First-principles data

DFT-r2SCAN gives PtNi$_{2}$ [#62] a mean Bader charge (Ni) of 0.29 e and a mean Bader charge (Pt) of -0.57 e.
DFT-r2SCAN gives CaIr2Ga5 [Immm] a mean Bader charge (Ca) of 1.43 e, a mean Bader charge (Ir) of -1.47 e and a mean Bader charge (Ga) of 0.30 e.
DFT-r2SCAN predicts that Pt$_{4}$PdTa [#12] has a mean Bader charge (Ta) of 1.85 e, a mean Bader charge (Pd) of -0.06 e and a mean Bader charge (Pt) of -0.45 e.
DFT-r2SCAN gives Ga$_{3}$Ir$_{2}$Ni [#123] a mean Bader charge (Ni) of -0.30 e, a mean Bader charge (Ir) of -0.91 e and a mean Bader charge (Ga) of 0.71 e.
r2SCAN+rVV10 predicts that PdSbTe$_{4}$ [#10] has a mean Bader charge (Pd) of -0.13 e, a mean Bader charge (Sb) of 0.51 e and a mean Bader charge (Te) of -0.10 e.
r2SCAN+rVV10 gives C$_{16}$H$_{12}$F$_{2}$N$_{2}$O$_{2}$ [#2] a mean Bader charge (C) of 0.30 e, a mean Bader charge (H) of 0.14 e, a mean Bader charge (O) of -1.20 e, a mean Bader charge (N) of -1.33 e and a mean Bader charge (F) of -0.69 e.
DFT-r2SCAN predicts that Ta2MnAl3 [P63/mmc] has a mean Bader charge (Ta) of 0.34 e and a mean Bader charge (Mn) of -1.58 e.
DFT-r2SCAN gives GaFeY$_{2}$C [#123] a mean Bader charge (Y) of 1.67 e, a mean Bader charge (Fe) of 0.06 e, a mean Bader charge (Ga) of -1.52 e and a mean Bader charge (C) of -1.88 e.
DFT-r2SCAN gives CsNaN$_{2}$H$_{4}$ [#154] a mean Bader charge (Cs) of 0.81 e, a mean Bader charge (Na) of 0.85 e, a mean Bader charge (N) of -1.38 e and a mean Bader charge (H) of 0.27 e.
DFT-r2SCAN predicts that FeMnNpU [#216] has a mean Bader charge (U) of 0.23 e, a mean Bader charge (Np) of 0.14 e, a mean Bader charge (Mn) of -0.05 e and a mean Bader charge (Fe) of -0.32 e.
DFT-r2SCAN predicts that SnRuMg [#74] has a mean Bader charge (Mg) of 1.55 e, a mean Bader charge (Ru) of -1.47 e and a mean Bader charge (Sn) of -0.08 e.
DFT-r2SCAN gives VAlO$_{4}$ [#2] a mean Bader charge (Al) of 2.60 e, a mean Bader charge (V) of 2.32 e and a mean Bader charge (O) of -1.23 e.